Calculated properties

| compound | space group | system | method | remark | result |
|---|---|---|---|---|---|
| CdHg5S2Te4 | P3m1 | - | PET-OMat-S (machine-learned potential) | without LO-TO splitting | highest Γ-point phonon frequency 244 cm-1 |
| MnRh$_{2}$WO$_{8}$ | #65 | -2.4% biaxial strain in the (100) plane | HSE06 | - | theoretical band gap 0.00 eV |